Computed values

## Ni5Au3 (I4/mmm), -2% biaxial strain in the (110) plane
EAM (force field) results
volume: 13 Å³ per atom